DFT results

Compound  Symmetry  Case  Method  Calculated E<sub>g</sub> [eV]  experiment
germanium ditelluride  Fdd2, No. 43  -  HSE06  1.4  GeTe2 (phase not stated): optical gap = 0.84 eV (film, annealed at 80 °C, partly crystallised, Tauc plot)
Pt<sub>4</sub>Cu  I4/m, No. 87  +1.6% biaxial strain in the (001) plane, other dimensions held  HSE06  0.0  -
titania(B)  -  +0.75% shear strain between [001] and [010]  HSE06  4.4  TiO2 (TiO2 (B), C2/m): band gap = 3.0 eV (n-type)
altaite (lead(II) telluride)  -  +1.2% uniaxial strain along [111]  r2SCAN+rVV10  0.9  unstrained PbTe (Fm-3m): band gap = 0.3 eV (approximate)
L12 titanium trialuminide  -  +1% uniaxial strain along [110], other dimensions held  HSE12s  0.0  unstrained TiAl3 (phase not stated): band gap = 0 eV (metallic, no gap)
ordered Ge<sub>2.5</sub>Si<sub>0.5</sub>N<sub>4</sub>  R-3m, No. 166  -  B3PW91  3.8  -
PbCd5Te6  R3  -  M05-2X  3.3  -
chalcopyrite-type zinc silicon phosphide  -  at 10 GPa  PBE0  2.4  ZnSiP2 (chalcopyrite, I-42d) at ambient pressure: band gap = 2.1 eV
Ti<sub>4</sub>GeSiC<sub>2</sub>  P-6m2, No. 187  -  rSCAN  0.0  -
NbTi<sub>2</sub>Si<sub>2</sub>  P4/mbm, No. 127  -  HSE12s+SOC  0.0  -
CuNbTi  P4/nmm, No. 129  -  r2SCAN  0.0  -
Zr<sub>3</sub>S<sub>4</sub>Se<sub>2</sub>  P3m1, No. 156  -  HSE06+D3(BJ)  1.1  -